Computed values

Compound; Space group; Functional; Remark; Magnetic moment [μB per atom]
In2GeO2; Cmcm; r2SCAN; -; 0.00
HfZrO2; P-6; r2SCAN; -; 0.00
Sc2Ir5SnB2; P4/mbm; r2SCAN; -; 0.00
BaCoPtO4; P2_1/m; r²SCAN+U; -; 0.00
FeGaB; R-3m; r2SCAN; -; 0.00
MgAlGeN3; Cc; r2SCAN; -; 0.00
KTiO2; R-3m; r2SCAN; the magnetic order is undecided; 0.00
NiPdSi; P-62m; r2SCAN; -; 0.00
CaSnSb2S6; C2/c; r2SCAN; -; 0.00
BaZn2MoN4; Pmn2_1; r2SCAN; -; 0.00
Li3MnNb3O7; P3m1; r²SCAN+U; -; 0.00
SrZnTe2; P3m1; r2SCAN; -; 0.00